1. the reaction NH2N* → NH2* + N* on W(110): r2SCAN+rVV10//rev-vdW-DF2 (remark: not checked against measurements) reaction energy (each species adsorbed separately) -2.12 eV
2. monoclinic ZrO2, As atom occupying an O lattice site, charge +2, spin 1/2, on the O site with 3 Zr at a mean 2.09 Å, about C1 symmetry, nucleus: As with 1 O at 1.90 Å and 3 Zr at 2.58 to 2.86 Å, part of the defect and with the most spin: HSE06 (remark: this charge is never the stable one; the isotropic part lacks core polarization; in a test radical the isotropic part was over 25% off the all-electron value) principal ⁷⁵As hyperfine value (smallest in size) -32.9 MHz, principal ⁷⁵As hyperfine value (middle in size) -46.9 MHz, principal ⁷⁵As hyperfine value (largest in size) 591 MHz
3. gas-phase oxidative addition of HCl to PtCl2(CO)2 to form PtHCl3(CO)2: PW6B95-D3(BJ)//ωB97X-D3(BJ) (remark: the same calculation in ωB97M-V missed its lab check on transition metals' reaction enthalpies) reaction enthalpy at 298 K 123.5 kJ/mol
4. cubic BAs (F-43m), Si on B's site, charge +1, no free-carrier scattering, 1e20 defects/cm³, 300 K, relaxation-time approximation: r2SCAN + T-matrix and Boltzmann transport (remark: this method missed its lab check on dopants that give free carriers) phonon frequency (below which 50% of the heat is carried) 4.4 THz, phonon mean free path (below which 50% of the heat is carried) 360 nm
5. amorphous SiO2 on amorphous InGaZnO4, Ga atom (bonded to 4 O at 1.83 to 1.90 Å; 2.4 Å from the defect's centre; 6.0 Å into the amorphous InGaZnO4 from the interface) at an O vacancy with added H (charge +3; 6.3 Å into the amorphous InGaZnO4 from the interface) in a stack: HSE06 (remark: one small model of the interface; includes a wider rearrangement of the stack; atoms move off their sites; the passivant doesn't stay bonded at the defect) intrinsic-atomic-orbital (IAO) charge of Ga (ground state) 1.04 e
6. unpassivated, adsorbate-free Ge(001) surface, 2×1, reaction SiCl2(g) → SiCl2* (addition to dangling bonds; the Si atom bridges the two sites) at the two atoms of one dimer (bare Ge and bare Ge), A = 2.56 nm² per surface cell: r2SCAN+rVV10 (remark: one of the step's bonds has already formed) zero-point correction to the adsorption energy before reaction 0.04 eV
7. gas-phase dissociation of the weakly bound complex CHClI2⁻ into CHClI and I⁻: ωB97M-V//ωB97X-D3(BJ) (remark: not checked against measurements) dissociation energy at 0 K 0.41 eV
8. electron-induced loss of a singly charged chlorine cation from gas-phase MoH2Cl3 leaving neutral MoH2Cl2 and 2 free electrons: CCSD(T)//ωB97X-D3(BJ) (remark: not checked against measurements) thermochemical threshold energy at 0 K 16.20 eV
9. HfSi2 (Cmcm, #63), 0.2 at.% Si-rich: r2SCAN + dilute-defect thermodynamics (remark: this method missed its lab check on diffusion in compounds) effective activation energy at 300 °C of diffusion by the Si vacancy, formation plus migration (along c) 1.30 eV, effective activation energy at 300 °C of diffusion by the Hf antisite-vacancy pair, formation plus migration (along c) 6.68 eV, effective activation energy at 300 °C of diffusion by the Si interstitial, formation plus migration (along c) 4.06 eV
10. gaseous ZrCl3, name: zirconium trichloride: binary-encounter-Bethe (BEB) theory on Hartree-Fock orbitals with an ωB97M-V threshold (remark: not checked against measurements; Hartree-Fock's electronic state may differ from DFT's) electron-impact ionization rate coefficient (Maxwellian electrons, kT = 2 eV) 3.4e-16 m³/s, electron-impact ionization rate coefficient (Maxwellian electrons, kT = 3 eV) 2.7e-15 m³/s, electron-impact ionization rate coefficient (Maxwellian electrons, kT = 5 eV) 1.8e-14 m³/s, electron-impact ionization rate coefficient (Maxwellian electrons, kT = 10 eV) 9.3e-14 m³/s
11. polar Pca2₁ Hf0.5Zr0.5O2 containing Mg on 3.12% of cation sites together with compensating O-site vacancies on 1.56% of O sites, ε_biax = -1%, (001) film, one Zr16Hf15MgO63 SQS, monodomain, axes: 1 long, 3 along P (P = 0 in fluorite): PBEsol (remark: not checked against measurements) elastic constant C44 82 GPa, elastic constant C55 85 GPa, elastic constant C66 124 GPa
12. α-cristobalite SiO2(101) with 4.9 Si-CH3 per nm², F atom (in C4F6; bonded to C; F-C 1.37 Å; one of 3 alike) of reacted hexafluorobutadiene (turned into C5H3F6 (with CH3 from the slab, on Si)), coverage 0.61 per nm²: PBEsol ΔSCF on r2SCAN+rVV10 geometries (remark: not checked against measurements; other products may be lower) core-level F 1s binding-energy shift (relative to F bonded to C in gaseous C4F6, 1.31 Å from its heavy neighbour) -2.75 eV
13. InGaZnO4 (P2/m, #10), Mn atom occupying a Ga lattice site, Ga and Zn ordered in rows, charge +1, spin 3/2, about Cs symmetry, nucleus: In with 6 O at 2.15 to 2.33 Å, 3.65 Å from the atom with the most spin: r2SCAN on HSE06 geometries quadrupole coupling eQVzz/h of ¹¹⁵In 231 MHz, net spin on the atom (in its Voronoi cell) 0.003 electrons
14. Lu3Pd4 (R-3, #148), at the r2SCAN equilibrium geometry: r2SCAN product ρλ of resistivity and mean free path (constant mean free path, along a) 22.2 ×10⁻¹⁶ Ω m², product ρλ of resistivity and mean free path (constant mean free path, along c) 22.7 ×10⁻¹⁶ Ω m², product ρλ of resistivity and mean free path (constant mean free path, from the conductivity's mean over directions) 22.4 ×10⁻¹⁶ Ω m²
15. gas-phase dissociative electron attachment e⁻ + TeEtCl → TeEt + Cl⁻: r2SCAN-D4//ωB97X-D3(BJ) (remark: not checked against measurements) thermochemical threshold energy at 0 K -0.89 eV
16. gas-phase ion-pair formation e⁻ + BCl3(OMe2) → BCl2(OMe2)⁺ + Cl⁻ + e⁻: CCSD(T)//ωB97X-D3(BJ) (remark: not checked against measurements) thermochemical threshold energy at 0 K 6.61 eV
17. amorphous InGaZnO_x (In/Ga/Zn molar ratio 10/1/1), O atom (bonded to 3 In at 2.10 to 2.13 Å), quenched structure 4, no defects: HSE06 on r2SCAN geometries (remark: such values missed their lab check; a learned potential made the glass) quadrupole coupling C_Q of ¹⁷O 3.58 MHz
18. Ta (Im-3m), Ru on Ta's site: RPBE (remark: the same calculation in PBEsol missed its lab check) relaxation volume -5.6 Å³, slope of the formation energy with tensile biaxial strain in the (110) plane 65 meV/%, slope of the formation energy with tensile strain under uniaxial stress along [100] 16 meV/%
19. reaction C2H6* → 2 CH3* on Ni-terminated δ-Ni2Si(100) (axes b < a < c): r2SCAN+rVV10//rev-vdW-DF2 (remark: the same calculation in rev-vdW-DF2 missed its lab check) activation barrier from the adsorbed reactant 1.92 eV, energy of the transition state relative to the gas-phase reactant 1.43 eV
20. amorphous InGaZnO_x (In/Ga/Zn molar ratio 2/1/2), In atom (bonded to 6 O at 2.11 to 2.38 Å), quenched structure 2, no defects: r2SCAN (remark: such values missed their lab check, which had only other elements; a learned potential made the glass) quadrupole coupling C_Q of ¹¹⁵In 146 MHz, field-gradient asymmetry η 0.66
21. amorphous indium gallium oxide with an atomic In:Ga ratio of 1:1, Ga atom (with a share of the trapped electrons; neighbours O at 1.90, 1.90, 2.02 and 2.18 Å; nearest metal In at 2.65 Å; 1.71 Å from the defect) at an O vacancy holding one H (charge -1; as H on metal; the missing O was bonded to 1 In and 2 Ga; nearest metals In at 1.5 Å, Ga at 1.7 Å, Ga at 2.7 Å, Ga at 3.5 Å and In at 3.7 Å): HSE06 ΔSCF on r2SCAN geometries (remark: not checked against measurements; a learned potential made the glass; metals trap two of the electrons, and in HSE06 such forms are almost never as stable as charge +1; without the cell's charged background, about 0.2 eV higher per unit of positive charge) core-level Ga 2p binding-energy shift (relative to its element's mean in the defect-free film) -0.35 eV
22. CuAu-type InGaAs2, As-on-In antisite, alloy with ordered site occupancies, energetically preferred defect structure taken separately for each charge: r2SCAN (remark: not checked against measurements) lowest principal value of the elastic dipole (positive if it expands the crystal) (charge +2, Fermi level at the valence band top) -5.1 eV, middle principal value of the elastic dipole (positive if it expands the crystal) (charge +2, Fermi level at the valence band top) 1.4 eV, highest principal value of the elastic dipole (positive if it expands the crystal) (charge +2, Fermi level at the valence band top) 1.4 eV
23. O–F pair (neutral atoms, isolated), lowest unrestricted SCF solution located: scalar-relativistic Hartree-Fock (remark: the basis may hold a barely bound electron too tightly; unlike r2SCAN's) net number of unpaired spins (0.7 Å apart) 3
24. H-covered Si(111) with one adatom bound to each topmost Si, etch step (*Si)GeF3 + HF(g) → *SiH + GeF4(g) (HF breaking the last Ge-Si back bond), simulation cell of 1.15 nm²: RPBE//r2SCAN+rVV10 (remark: not checked against measurements) adsorption energy before reaction (negative if bound) -0.12 eV, reaction energy (from the separated reactants to the separated products) 0.16 eV, reaction energy (from the separated reactants to the adsorbed products, before desorption) 0.29 eV, desorption energy of the gaseous product -0.12 eV
25. amorphous In-Ga-Zn oxide (In:Ga:Zn = 2:1:1), O atom (bonded to 4 In; 3.45 Å from the defect) at interstitial H (charge -1; as H on metal; nearest metals Ga at 1.5 Å, In at 2.3 Å, In at 2.9 Å, In at 3.1 Å and In at 3.3 Å): r2SCAN (remark: such values missed their lab check; a learned potential made the glass; usually not the lowest form at this charge; includes a lasting rearrangement of the glass) quadrupole coupling C_Q of ¹⁷O 1.53 MHz, field-gradient asymmetry η 0.89
26. RhSi (Pnma, #62), exactly stoichiometric: r2SCAN + transition-state theory with r2SCAN vibrations (remark: this method missed its lab check on diffusion in compounds; a lower path may exist) Arrhenius activation energy at 300 °C of the net-transport (not tracer) diffusivity of Si (along a) 3.83 eV, log10 of the net-transport (not tracer) diffusivity of Si in cm²/s at 100 °C (along a) -52.3, log10 of the net-transport (not tracer) diffusivity of Si in cm²/s at 300 °C (along a) -34.2, log10 of the net-transport (not tracer) diffusivity of Si in cm²/s at 400 °C (along a) -29.2, prefactor of the net-transport (not tracer) diffusivity of Si (along a) 0.3 cm²/s, activation volume of the net-transport (not tracer) diffusivity of Si (along a) 1.03 atomic volumes
27. splitting of SiH3SiH2SiH2* into SiH3SiH2* and SiH2* on the Mo5Si3(110) surface with silicon as the outermost layer: harmonic transition-state theory on RPBE//rev-vdW-DF2 (remark: a bond is so stretched that an adsorbate may be little more than its pieces) log10 of the forward rate constant in s⁻¹ (200 °C) 6.5, log10 of the forward rate constant in s⁻¹ (300 °C) 7.6, log10 of the forward rate constant in s⁻¹ (400 °C) 8.3
28. amorphous InGaZnO_x (In/Ga/Zn molar ratio 1/3/2), Ga atom (neighbours O at 1.85, 1.86, 1.91 and 1.94 Å; H at 1.95 Å; nearest metal In at 2.99 Å; 1.92 Å from the defect) at an O vacancy holding one H (charge 0; as H on metal; the missing O was bonded to 2 Ga and 1 Zn; nearest metals Ga at 1.9 Å, Zn at 1.9 Å, Ga at 2.5 Å, Ga at 3.2 Å and In at 3.4 Å): HSE06 on r2SCAN geometries (remark: a learned potential made the glass; this form is never the stable one in HSE06) net s spin on the atom (in its PAW sphere) 0.004 electrons, net p spin on the atom (in its PAW sphere) 0.005 electrons, net d spin on the atom (in its PAW sphere) 0.002 electrons
29. YAl3N4 (Cm, #8), Fe atom occupying an Y lattice site, atomically ordered alloy, each species in equilibrium with its pure elemental phase: r2SCAN with HSE06 band edges (remark: not checked against measurements) formation energy with Fermi level in mid gap 1.88 eV, most stable charge with Fermi level in mid gap 0.00 e
30. the gas-phase reaction CH3CHCHN(CH3)CH3 → CH3CHCHNCH3 + CH3: ωB97M-V//PBE0-D3(BJ) reaction enthalpy at 298 K 276.1 kJ/mol
31. gaseous AsH2(SiMe3)⁺, doublet, cation of: (trimethylsilyl)arsine: ωB97X-D3(BJ) zero-point energy 3.457 eV
32. Pca2_1 HfO2 (101) slab in vacuum (8 cation layers), polar axis along c, 1×2 cell, F⁻ adsorption on the positive face and F-for-O substitution on the negative face, 3 of each per 73 Å² cell: r2SCAN+rVV10 (remark: not checked against measurements) mean cation Bader charge in cation layer 7 (counted from the polarization's positive face) 2.65 e, mean cation Bader charge in cation layer 8 (counted from the polarization's positive face) 2.62 e